Computed values

Q: What does r²SCAN+rVV10 give for K2CsAs [Fm-3m, cubic]?
A: The volume is 34.2 Å³/atom.

Task: estimate the r²SCAN result for ZnRh2SiS6 [Imma].
Answer: volume 17.8 Å³/atom